Computed values

Crystal & Symmetry & Case & Theory & Remark & Result \\
\hline
zinc-blende AlAs & F-43m & Si on Al's site next to Si on Al's site, charge 0, atom: As with 1 Si at 2.34 Å and 2 Al at 2.46 Å, 2.3 Å from the defect & r2SCAN ΔSCF & such values missed their lab check; one k-point can split like atoms by about 0.3 eV & As 3d core-level shift (CLS) referenced to the ideal bulk crystal -0.27 eV; initial-state As 3d binding-energy shift with respect to the pristine crystal -0.21 eV; final-state term of the As 3d CLS (referenced to the defect-free bulk) -0.06 eV \\
zinc-blende GaAs & F$\bar{4}$3m, #216 & pair made of Se on the As site and a missing Ga atom, charge -2, atom: As with 3 Ga at 2.42 to 2.43 Å, 2.2 Å from the defect & HSE06 ΔSCF on r2SCAN geometries & such values missed their lab check; one k-point can split like atoms by about 0.3 eV & As 3d core-level shift (CLS) referenced to the ideal bulk crystal -1.15 eV \\
CuAu-I ordered In$_{0.5}$Ga$_{0.5}$As & P$\bar{4}$m2, #115 & pair made of Be on the Ga site and Si on the In site, In and Ga in alternate (001) planes (the real alloy is mostly random), charge 0, atom: As with 1 Si at 2.40 Å, 1 Be at 2.41 Å, 1 Ga at 2.53 Å and 1 In at 2.65 Å, 2.4 Å from the defect & r2SCAN ΔSCF & such values missed their lab check; one k-point can split like atoms by about 0.3 eV & As 3d core-level shift (CLS) referenced to the ideal bulk crystal 0.23 eV; initial-state As 3d binding-energy shift with respect to the pristine crystal 0.18 eV; final-state term of the As 3d CLS (referenced to the defect-free bulk) 0.05 eV \\
cubic BAs & - & Bi on the B site, charge 0, atom: As with 3 B at 2.02 to 2.04 Å and 1 Bi at 2.59 Å, 2.6 Å from the defect & PBEsol ΔSCF on r2SCAN geometries & such values missed their lab check; one k-point can split like atoms by about 0.3 eV & As 3d core-level shift (CLS) referenced to the ideal bulk crystal -0.50 eV \\
zinc-blende CdTe & - & pair made of As on the Te site and As on the Te site, charge +2, atom: As with 1 As at 2.45 Å, 2 Cd at 2.63 to 2.86 Å and 1 Te at 2.71 Å, part of the defect & HSE06 ΔSCF on r2SCAN geometries & such values missed their lab check & As 3d core-level shift with respect to As_Te in the -1 charge state 2.28 eV \\